Simulation summary

| Compound | Space group | Theory | Result |
|---|---|---|---|
| CuNbO3 | C2 | an optimally tuned hybrid (PBE-based, with a spin-orbit correction) | theoretical E_g^dir − E_g (optimally tuned hybrid) 0.04 eV |
| orthorhombic VTiLiO4 | Imma | r2SCAN+U | theoretical electronic band gap 1.08 eV |